Calculated properties

Calculations on the Ta(Ga) defect in CuAu-I Ga0.5Al0.5As (atomically ordered alloy) with HSE yield an emission FWHM at 300 K for electron capture in charge state +1 of 0.20 eV. Calculations on the Cr(i) defect in sinoite (Si2ON2) with HSE (remark: a lower state may be missing; this method missed its lab check on levels) yield an emission FWHM at 300 K for electron capture in charge state +2 of 0.78 eV. Calculations on the Ti(i) defect in ordered InAs0.25P0.75 (P-43m, No. 215) (atomically ordered alloy) with HSE (remark: a lower state may be missing; this method missed its lab check on levels) yield an emission FWHM at 300 K for electron capture in charge state +3 of 0.22 eV. With HSE, we obtain for the Pd(Ge) defect in diamond-cubic Ge (Fd-3m, No. 227) (remark: an unsure finite-size correction; this method missed its lab check on levels) a FWHM at 300 K of the luminescence from hole capture by a centre of charge -1 of 0.22 eV. Calculations on the W(i) defect in zinc blende Ge0.5Si0.5 (F-43m, No. 216) with HSE (remark: a lower state may be missing; this method missed its lab check on levels) yield an emission FWHM at 300 K for electron capture in charge state +1 of 0.18 eV. With DD-RSH-CAM, we obtain for the Co(Ga) defect in wurtzite GaN (remark: this method missed its lab check on levels) an emission FWHM at 300 K for electron capture in charge state 0 of 0.54 eV. Calculations on the Cr(i) defect in C-type Sc2O3 with HSE (remark: a lower state may be missing; this method missed its lab check on levels) yield a FWHM at 300 K of the luminescence from hole capture by a centre of charge +2 of 0.68 eV. With HSE, we obtain for the Fe(C) defect in 4H-SiC (substitutional site 2a, coordination number 4 with Si ligands, mean bond length at the site 1.89 Å) (remark: this method missed its lab check on levels) a FWHM at 300 K of the luminescence from hole capture by a centre of charge 0 of 0.48 eV. With HSE, we obtain for the Mo(Ge) defect in cristobalite-like GeSe2 (I-42d, No. 122) an emission FWHM at 300 K for electron capture in charge state +1 of 0.31 eV. With DD-RSH-CAM, we obtain for the Ni(i) defect in rutile TiO2 (P42/mnm, No. 136) (remark: a lower state may be missing; this method missed its lab check on levels) an emission FWHM at 300 K for electron capture in charge state +3 of 0.78 eV. Calculations on P on Se's site in GeAsSe (Pnna) with DD-RSH-CAM (remark: this method missed its lab check on levels) yield an emission FWHM at 300 K for electron capture in charge state 0 of 0.25 eV. Calculations on Au on Hf's site in monoclinic HfO2 (P21/c) with HSE (remark: a charge may not be stable) yield a FWHM at 300 K of the luminescence from hole capture by a centre of charge -2 of 0.74 eV. With HSE, we obtain for the Ti(In) defect in ordered In0.125Al0.875N (Cm, No. 8) (atomically ordered alloy) (remark: this method missed its lab check on levels) a FWHM at 300 K of the luminescence from hole capture by a centre of charge 0 of 0.67 eV. With DD-RSH-CAM, we obtain for interstitial C in zinc-blende GaP (F-43m) (remark: a lower state may be missing; this method missed its lab check on levels) an emission FWHM at 300 K for electron capture in charge state +1 of 0.26 eV. Calculations on the Y(Sc) defect in ordered Sc0.125Al0.875N (Cm, No. 8) (atomically ordered alloy) with DD-RSH-CAM yield an emission FWHM at 300 K for electron capture in charge state +1 of 0.62 eV. With DD-RSH-CAM, we obtain for the Cr(Zn) defect in zinc blende ZnSe (remark: this method missed its lab check on levels) an emission FWHM at 300 K for electron capture in charge state +1 of 0.36 eV. With HSE, we obtain for Cr on Cd's site in wurtzite CdS (P63mc) (remark: this method missed its lab check on levels) an emission FWHM at 300 K for electron capture in charge state +1 of 0.40 eV. Calculations on Ni on Li's site in ferroelectric LiNbO3 (R3c) with HSE (remark: a charge may not be stable; this method missed its lab check on levels) yield an emission FWHM at 300 K for electron capture in charge state +2 of 0.80 eV. With HSE, we obtain for the Rh(Ga) defect in GaInZnO4 (R3m, No. 160) an emission FWHM at 300 K for electron capture in charge state +1 of 0.59 eV. Calculations on the F(i) defect in cubic Dy2O3 with DD-RSH-CAM (remark: a lower state may be missing; this method missed its lab check on levels) yield an emission FWHM at 300 K for electron capture in charge state 0 of 0.70 eV. Calculations on the Mo(i) defect in B-Ta2O5 (C2/c, No. 15) with HSE (remark: a lower state may be missing; this method missed its lab check on levels) yield an emission FWHM at 300 K for electron capture in charge state +5 of 0.71 eV. Calculations on the Fe(Si) defect in α-Si3N4 (P31c, No. 159) (at the 6c position, 4 × N at ⟨d⟩ = 1.74 Å) with HSE (remark: this method missed its lab check on levels) yield a FWHM at 300 K of the luminescence from hole capture by a centre of charge -2 of 0.63 eV. Calculations on the Ni(Ga) defect in corundum-type Ga2O3 with HSE (remark: this method missed its lab check on levels) yield an emission FWHM at 300 K for electron capture in charge state 0 of 0.75 eV. With DD-RSH-CAM, we obtain for the B(Se) defect in 2H-WSe2 (P63/mmc, No. 194) an emission FWHM at 300 K for electron capture in charge state 0 of 0.19 eV. Calculations on the Mn(B) defect in hexagonal BN with HSE (remark: this method missed its lab check on levels) yield a FWHM at 300 K of the luminescence from hole capture by a centre of charge -1 of 0.57 eV. With HSE, we obtain for the As(O) defect in hexagonal GeO2 (remark: not checked against measurements) a FWHM at 300 K of the luminescence from hole capture by a centre of charge -1 of 0.67 eV. Calculations on the Ru(Hf) defect in 1T-HfS2 (P-3m1, No. 164) with DD-RSH-CAM yield an emission FWHM at 300 K for electron capture in charge state 0 of 0.33 eV. With DD-RSH-CAM, we obtain for the B(Zr) defect in ordered Hf0.5Zr0.5O2 (P-1, No. 2) (atomically ordered alloy) (remark: this method missed its lab check on levels) an emission FWHM at 300 K for electron capture in charge state 0 of 0.79 eV. Calculations on interstitial F in C (Fd-3m) with HSE (remark: a lower state may be missing; not converged with the cell's size; this method missed its lab check on levels) yield a FWHM at 300 K of the luminescence from hole capture by a centre of charge -1 of 0.45 eV. Calculations on Ru on Ti's site in tetragonal BaTiO3 (P4mm) with HSE (remark: the perfect host is probably unstable at 0 K) yield a FWHM at 300 K of the luminescence from hole capture by a centre of charge 0 of 0.66 eV. With HSE, we obtain for the W(Al) defect in wurtzite AlN an emission FWHM at 300 K for electron capture in charge state +2 of 0.69 eV. Calculations on the Mo(In) defect in zinc blende InP with DD-RSH-CAM yield a FWHM at 300 K of the luminescence from hole capture by a centre of charge 0 of 0.28 eV.